DFT results

Task: estimate the r²SCANh result for MnGaAlTe3Se in Pmn21.
Answer: density 4.80 g/cc and formation energy ΔEcp relative to the most competing phases 41 meV per atom

Task: estimate the r²SCAN result for YMg3N3 in P6_3/mmc, hexagonal.
Answer: density 3.62 g/cc, formation energy ΔEcp relative to the most competing phases 298 meV per atom and cohesion energy 4.29 eV atom⁻¹

Task: estimate the r²SCAN+rVV10 result for Nb2SiO7 in P4/mbm, tetragonal.
Answer: density 4.43 g/cc, formation energy ΔEcp relative to the most competing phases 254 meV per atom and cohesion energy 6.55 eV atom⁻¹

Q: What does r²SCAN give for Ca3RuO5 in Pmma, orthorhombic?
A: The density is 4.38 g/cc, the formation energy ΔEcp relative to the most competing phases is 79 meV per atom and the cohesion energy is 5.48 eV atom⁻¹.

Task: estimate the r²SCAN result for BaSrGa2Se5 in P-1, triclinic.
Answer: density 4.65 g/cc, formation energy ΔEcp relative to the most competing phases 77 meV per atom and cohesion energy 3.91 eV atom⁻¹

Q: What does r²SCAN+rVV10 give for RbMgScS3 in Cmcm, orthorhombic?
A: The density is 2.85 g/cc, the formation energy ΔEcp relative to the most competing phases is 67 meV per atom and the cohesion energy is 4.52 eV atom⁻¹.

Q: What does r²SCAN+U give for Ni5Fe6TiO16 in P2/m, monoclinic?
A: The density is 5.31 g/cc and the formation energy ΔEcp relative to the most competing phases is 3 meV per atom.

Q: What does r²SCAN give for In5Ge3 in P3m1, trigonal?
A: The density is 6.31 g/cc, the cohesion energy is 2.94 eV atom⁻¹ and the electronic DOS g(EF) is 0.27 per eV per atom.